Task: estimate the r2SCAN+rVV10 with PBEsol's Born charges and ε∞ result for BaTiO$_3$ (perovskite, 8 f.u.) with 1 Y-for-Ti and 1 Nb-for-Ti substitutions (lowest arrangement found, stress-free, space group Cm, pseudocubic axes a ≤ b ≤ c, single domain at 0 K and fixed strain) (remark: this method missed its lab check; the cell is polar, so this may be a frozen ferroelectric's response).
Answer: smallest principal static dielectric constant ε$_s$,min 22.3, middle eigenvalue of ε$_{static}$ 38.7 and maximum principal static relative permittivity 50.0

Q: What does r2SCAN + T-matrix and Boltzmann transport give for titanium substituting for aluminum in zinc-blende AlAs [F-43m, #216] (charge +1, no free-carrier scattering, 1e20 defects/cm³) (remark: this method missed its lab check on dopants that give free carriers)?
A: The average defect scattering rate of 0.5 THz phonons from mass contrast alone is 0.0012 ns⁻¹, the average defect scattering rate of 1 THz phonons from mass contrast alone is 0.023 ns⁻¹, the average defect scattering rate of 1.5 THz phonons from mass contrast alone is 0.15 ns⁻¹, the average defect scattering rate of 2 THz phonons from mass contrast alone is 0.80 ns⁻¹, the average defect scattering rate of 3 THz phonons from mass contrast alone is 6.9 ns⁻¹ and the average defect scattering rate of 4 THz phonons from mass contrast alone is 4.5 ns⁻¹.